| Formula | Symmetry | Method | Elastic constant C13 [GPa] | Elastic constant C33 [GPa] | Elastic constant C44 [GPa] | Poisson's ratio (Hill average) | Longitudinal speed of sound in a polycrystal [km/s] | Transverse speed of sound in a polycrystal [km/s] |
|---|---|---|---|---|---|---|---|---|
| tetragonal TiMnGa | I4mm, no. 107 | HSE06 hybrid DFT | 123.7 | 202.2 | 124.8 | 0.247 | 6.552 | 3.798 |
| rhombohedral BaSrSbCl | R3m, no. 160 | DFT (PBEsol) | 17.52 | 23.41 | 15.36 | 0.291 | 2.953 | 1.604 |